DFT results

| Crystal | Case | Theory | Remark | Result |
|---|---|---|---|---|
| freestanding (112)-oriented tetragonal Hf0.5Zr0.5O2 (P42/nmc) thin film with a thickness of 8 cation layers | indices based on a 3.6 × 3.6 × 5.2 Å unit cell, alternating Hf/Zr layers, 2 substitution(s) of 2 F for one O per 37 Å² on each side | PBEsol on r²SCAN+rVV10 geometries | not checked against measurements | surface formation energy (mean of both faces, relative to the crystal and free HF and H2O at 0 K) -0.55 J/m^2; total energy referenced to the monoclinic (P21/c) bulk crystal and isolated HF and H2O at T = 0 K -50.5 meV per cation; parent-crystal ΔE vs. bulk monoclinic (P21/c) 106.6 meV per cation; vacuum-level difference ΔE_vac between the two sides (absolute value) 0.01 eV |
| free-standing HfO2 slab (parent phase: polar orthorhombic Pca21, orientation: (011), cation layers: 8) | polar along c, each face carrying 3 H2O per 37 Å² cell, with 1 H⁺ fewer on the positive face and 1 more on the negative face | LDA on r²SCAN+rVV10 geometries | not checked against measurements | surface formation energy (mean of both faces, relative to the crystal and free H2O at 0 K) -0.51 J/m^2; relative energy ΔE taking the bulk m-phase (P21/c) and isolated H2O at 0 K as zero -99.7 meV per cation; parent-crystal ΔE vs. bulk monoclinic (P21/c) 48.6 meV per cation |
| freestanding corundum-type Ga2O3 (α phase, R-3c) nanosheet with (10-10) faces and a thickness of 7 cation layers | 5.0 x 5.0 x 13.4 Å reference cell for hkl, uncovered surfaces | r²SCAN on r²SCAN+rVV10 geometries | not checked against measurements | surface formation energy (mean of both faces) 1.75 J/m^2; energy relative to the bulk β (C2/m) phase 550.5 meV per cation; energy of the crystal that it was cut from relative to the bulk β (C2/m) phase 28.6 meV per cation; vacuum-level difference ΔE_vac between the two sides (absolute value) 0.00 eV |
| a free-standing (110) film of 6 cation layers cut from tetragonal (P42/nmc) ZrO2 | indexed on a 3.6 × 3.6 × 5.2 Å cell, with 1 × (O replaced by 2 Cl) on each face per 26 Å² cell | PBEsol on r²SCAN+rVV10 geometries | not checked against measurements; it may have no barrier to the lower form; only metastable | surface formation energy (mean of both faces, relative to the crystal and free HCl and H2O at 0 K) 0.98 J/m^2; total energy referenced to the monoclinic (P21/c) bulk crystal and isolated HCl and H2O at T = 0 K 348.3 meV per cation; energy of the exchange reaction between the bare film and HCl, evolving H2O, per O replaced by 2 Cl (negative if exothermic) -1.395 eV; vacuum-level difference ΔE_vac between the two sides (absolute value) 0.03 eV |
| unsupported AlN(110) film (NaCl structure, Fm-3m, 3 cation layers) | nothing adsorbed on either face | PBEsol on r²SCAN+rVV10 geometries | not checked against measurements; unsure, as the film's gap is nearly or fully closed in r2SCAN+rVV10 | surface formation energy (mean of both faces) 3.73 J/m^2; excess energy over wurtzite bulk (P63mc) 1990.0 meV per cation; vacuum-level difference ΔE_vac between the two sides (absolute value) 0.00 eV |